Within r²SCAN, tetragonal Pd9CuGa2 intermetallic in P4/mmm, no. 123 is found to have a DOS(EF) of 0.95 per eV per atom.

La2Zn3Ga4Sn in P-4m2 was studied in r²SCAN, where its interband ε2 at 0.5 eV equals 95, its interband ε2 at 0.75 eV equals 56, its interband ε2 at 1 eV equals 45, its interband ε2 at 1.25 eV equals 40, its interband ε2 at 1.5 eV equals 32 and its interband ε2 at 2 eV equals 27.

Within r²SCAN+rVV10, monoclinic C10H8N8Pt in C2/c, no. 15 is found to have a NN C–H separation of 1.08 angstrom, a smallest nitrogen–nitrogen separation d_min of 1.15 angstrom, a NN C–N separation of 1.34 angstrom and a NN Pt–N separation of 2.00 angstrom.

Within r²SCAN, LaUCd2Sb2O2 in P4mm is found to have a m(U) of 2.33 μ_B.

Within r²SCAN, tetragonal La2MgCo intermetallic in P4/mmm, no. 123 is found to have an average QTAIM charge of La of 0.89 e, an average QTAIM charge of Mg of -0.42 e and an average QTAIM charge of Co of -1.37 e.

C8H10Cl2O2Ru in P-1 was studied in r²SCAN + spin-orbit coupling, where its electronic band gap at the r2SCAN+SOC level equals 2.36 eV.

trigonal manganese chromium telluride (Mn2CrTe6) in P-31m, no. 162 was studied in r²SCAN+rVV10, where its bare plasma frequency ωpl equals 2.73 eV, its rms electron group velocity at EF equals 5.32 ×10⁵ m/s, its ρ·λ equals 36.7 ×10⁻¹⁶ Ω m², its minimum plasma frequency equals 2.17 eV, its plasma frequency along the direction where it is highest equals 2.98 eV and its product of bulk resistivity and mean free path (ρ0λ) along the optimal axis equals 30.7 ×10⁻¹⁶ Ω m².

rhombohedral potassium manganese bromide (K3Mn2Br8) in R-3m, no. 166 was studied in r²SCAN+U+rVV10, where its Mn 3d contribution to N(EF) in states per eV per Mn atom equals 0.68 and its Br 4p contribution to N(EF) in states per eV per Br atom equals 0.75.

Within r²SCAN, tetragonal Hf4NiZn intermetallic in P4/mcc, no. 124 is found to have a Hf 5d contribution to N(EF) in states per eV per Hf atom of 1.41, a Ni 3d contribution to N(EF) in states per eV per Ni atom of 0.34 and a Zn 3d contribution to N(EF) in states per eV per Zn atom of 0.023.

monoclinic Ba2Ga2SiO7 in P21, no. 4 was studied in r²SCAN shifted to the HSE06 gap, where its direct optical absorption onset E_onset at 1 μm⁻¹ equals 5.38 eV, its calculated offset of the absorption onset above the band gap equals 0.29 eV, its direct optical absorption onset E_onset at 10 μm⁻¹ equals 6.41 eV, its α_dir(589 nm) equals 0.00 per μm and its limiting efficiency of a 0.5-micrometre-thick solar cell based on the direct absorption spectrum equals 0.0 %.

tetragonal Ba5ZnIn4 intermetallic in P4/mmm, no. 123 was studied in r²SCAN, where its Ba 5p PDOS per atom integrated over occupied states equals 6.0, its DOS-weighted average of E − EF over occupied Ba 5p states equals -14.06 eV, its Zn 3d PDOS per atom integrated over occupied states equals 10, its DOS-weighted average of E − EF over occupied Zn 3d states equals -7.24 eV, its In 5s PDOS per atom integrated over occupied states equals 1.7 and its DOS-weighted average of E − EF over occupied In 5s states equals -4.99 eV.

Within r²SCAN, orthorhombic Sr2Pt3Al5 intermetallic in Cmc21, no. 36 is found to have a Fermi-level density of states g(EF) in the presence of SOC of 0.46 per eV per atom.